PBE0-D3(BJ) gives gaseous Ga(Me-amd)3 (Me-amd: N,N'-dimethylacetamidinato) a permanent electric dipole moment of 0.02 D, a HOMO level of -5.26 eV, a calculated E_LUMO − E_HOMO of 4.97 eV, a ZPE correction to the electronic energy of 1028.9 kJ mol⁻¹, a standard molar entropy S°_m(298 K) of 761 J/(mol K) and a harmonic IR peak position of the most intense band of 1635 cm^-1.
ωB97X-D3(BJ) gives gaseous RuH(acac)(CO)2 (acac: acetylacetonate) a net dipole moment of 3.61 D.
PBE0-D3(BJ) predicts that gaseous GaH2(NEt2) has a permanent electric dipole moment of 0.86 D, a HOMO level of -6.33 eV, a calculated E_LUMO − E_HOMO of 5.45 eV, a ZPE correction to the electronic energy of 401.1 kJ mol⁻¹, a standard molar entropy S°_m(298 K) of 388 J/(mol K) and a harmonic IR peak position of the most intense band of 2004 cm^-1.
ωB97M-V without VV10//ωB97X-D3(BJ) gives gaseous OsBr4 (name: osmium tetrabromide) (remark: a ground state's spin is unsure) a net dipole moment of 0.00 D.
scalar-relativistic r²SCAN predicts that a neutral Fe atom interacting with a neutral Xe atom in vacuum (lowest-energy state found, μ > 0 for Xe(δ+) polarity) has a permanent dipole moment (PDM) at R = 0.3 Å of 0.71 D, a permanent dipole moment (PDM) at R = 0.35 Å of 0.91 D, a permanent dipole moment (PDM) at R = 0.4 Å of 1.53 D, a permanent dipole moment (PDM) at R = 0.45 Å of -0.49 D, a permanent dipole moment (PDM) at R = 0.5 Å of -0.71 D and a permanent dipole moment (PDM) at R = 0.6 Å of -1.01 D.
scalar-relativistic r²SCAN gives a neutral Br atom interacting with a neutral Lu atom in vacuum (lowest-energy state found, μ > 0 for Lu(δ+) polarity) a permanent dipole moment (PDM) at R = 0.35 Å of -2.09 D, a permanent dipole moment (PDM) at R = 0.4 Å of -2.08 D, a permanent dipole moment (PDM) at R = 0.45 Å of -1.99 D, a permanent dipole moment (PDM) at R = 0.5 Å of -0.41 D, a permanent dipole moment (PDM) at R = 0.6 Å of 3.19 D and a permanent dipole moment (PDM) at R = 0.7 Å of 1.89 D.
scalar-relativistic r²SCAN gives a neutral Li atom interacting with a neutral K atom in vacuum (lowest-energy state found, μ > 0 for K(δ+) polarity) a permanent dipole moment (PDM) at R = 0.25 Å of 1.38 D, a permanent dipole moment (PDM) at R = 0.3 Å of 1.20 D, a permanent dipole moment (PDM) at R = 0.35 Å of 1.07 D, a permanent dipole moment (PDM) at R = 0.4 Å of 1.00 D, a permanent dipole moment (PDM) at R = 0.45 Å of 1.06 D and a permanent dipole moment (PDM) at R = 0.5 Å of 1.20 D.
PBE0-D3(BJ) gives gaseous CoCl2(SMe2) a permanent electric dipole moment of 5.93 D, a HOMO level of -7.47 eV, a calculated E_LUMO − E_HOMO of 4.72 eV, a ZPE correction to the electronic energy of 209.5 kJ mol⁻¹, a standard molar entropy S°_m(298 K) of 445 J/(mol K) and a harmonic IR peak position of the most intense band of 447 cm^-1.